TaNbMoC2 (space group R3m) (on the lattice of ZrNbMoC2) was studied in GGA-PBEsol, where its mean nearest-neighbour distance equals 2.178 Å and its mean distance d_avg of the 3 nearest atoms from the Ta site equals 2.186 Å.